Calculated properties

the (101) Ge3Si surface (space group No. 115) (half a layer of Ge termination above GeSi, from the bulk band edges) was studied in hybrid DFT (HSE06), where its ionization potential equals 4.96 eV.

The (100) surface of Nb6MoMn (space group I4/mmm) (ending in Nb6MoMn over Nb6MoMn) was studied in DFT (r2SCAN), where its moment within spheres of topmost atoms (Mn) equals 3.63 μB.

The Cs vacancy in Cs2Sn(NH2)6 (space group No. 147) was studied in r2SCAN+rVV10 with HSE06 band edges (remark: further charges may be stable), where its zero phonon line (electron capture at charge 0) equals 2.64 eV, its relaxation energy (electron capture at charge 0) equals 1.32 eV, its emission peak if radiative (electron capture at charge 0) equals 1.31 eV and its emission width at 300 K (electron capture at charge 0) equals 0.73 eV.

Within hybrid DFT (HSE06), the (001) Ba2ZnSi2O7 surface (space group No. 15) (O termination above Ba and SiO, from the bulk band edges) is found to have an ionization potential of 7.10 eV.

the (100) CrCoSi surface (space group No. 62) (Cr termination above Co) was studied in DFT (r2SCAN), where its surface energy equals 2.62 J/m2.

Cl on O's site in Ba2Ga6O11 (space group Pnnm) (site 4g at 0.06 0.3 0) was studied in r2SCAN with HSE06 band edges (remark: further charges may be stable), where its zero phonon line (hole capture at charge -1) equals 3.96 eV, its relaxation energy (hole capture at charge -1) equals 1.11 eV, its mean phonon energy (hole capture at charge -1) equals 56 meV, its lower bound on the Huang Rhys factor (hole capture at charge -1) equals 19.8, its classical barrier to nonradiative capture (hole capture at charge -1) equals 1.83 eV and its emission peak if radiative (hole capture at charge -1) equals 2.85 eV.

the (100) V3Co20B6 surface (space group No. 225) (B termination above 4 Co and, on the other side, B termination above 2 V and 4 Co) was studied in DFT (r2SCAN), where its mean surface energy equals 2.91 J/m² and its mean tensile surface stress averaged over directions equals 1.6 N/m.

Within hybrid DFT (HSE06), the (010) BaMoOF4 surface (space group No. 57) (3 F termination above Ba, from the bulk band edges) is found to have an ionization potential of 4.75 eV.

Within DFT (r2SCAN), the Ag–vacancy pair moving on the Ti sublattice in TiN (space group No. 225) (rock-salt) is found to have a migration barrier (in all three dimensions) of 3.33 eV and a top of the highest hop in which the guest moves of 0.56 eV.

The (100) surface of Ta12O29 (space group C2/m) (ending in half a plane of O over Ta, O (out of TaO), half a plane of O, Ta (out of TaO), O, O, half a plane of O and Ta) was studied in DFT (r2SCAN), where its work function equals 3.05 eV.

Within r2SCAN+rVV10, the (0001) Sb2Te3 surface (space group No. 164) (Te termination above Sb) is found to have an outer atoms move out from slab middle (Te) of -0.01 Å.

the (001) MgNiIr surface (space group No. 74) (half a layer of Ni termination above Mg) was studied in DFT (r2SCAN), where its work function equals 4.14 eV.